Simulation summary

compound, symmetry, system, functional, remark, result
α-cristobalite SiO₂(101) slab bearing 4.9 single silanols (≡Si-OH) per square nanometer of surface, -, "band of the torsion of OH bonded to Si (one mode per cell) at the reacting site after the step O-H* + Hf(OiPr)4 → O-Hf(OiPr)3* + iPrOH, cell area 1.6 nm²", r2SCAN+rVV10, the product may have lower forms, share of the named motion in the band 79 %
bare GaN (101̄0) substrate, -, "surface Ga atom (bonded to 3 N, and to Br of the adsorbate; 0.2 Å below the adsorbate-free surface's top heavy atom) beside intact adsorbed HBr, at a coverage of 1.01/nm²", r2SCAN on r2SCAN+rVV10 geometries, "at best metastable, as a reacted form is lower", "Bader charge of Ga (ground state) 1.53 e; Bader charge of Ga (with the core hole, counting its charge) 1.80 e"
R3m InGaZnO₄ with 25% of the Ga atoms replaced by Sb (3.1×10²¹ cm⁻³), -, "non-SOC calculation, crystal with distinct Ga and Zn layers, ordered array of charge-neutral dopants, local symmetry Cs, undoped lattice constants from r2SCAN", HSE06 on r2SCAN geometries, not checked against measurements, calculated mean energy of the Sb p level in the gap (above the valence band edge) 0.58 eV; calculated bottom of the Sb p level in the gap (above the valence band edge) 0.48 eV; calculated top of the Sb p level in the gap (above the valence band edge) 0.65 eV; filling of the Sb p level in the gap 100 %; share on Sb of the Sb p level in the gap 31 %
C, "Fd3̄m, cubic", "substitutional silver (AgC), charge -2, spin 1/2, about Cs symmetry, nucleus: C with 4 C at 1.54 to 1.57 Å, 4.64 Å from the atom with the most spin", HSE06, -, isotropic ¹³C hyperfine coupling a 12.0 MHz; axial ¹³C hyperfine coupling b (A∥ = a + 2b) 0.83 MHz; net spin on the atom (in its Voronoi cell) 0.009 electrons; net s spin on the atom (in its PAW sphere) 0.002 electrons; net p spin on the atom (in its PAW sphere) 0.004 electrons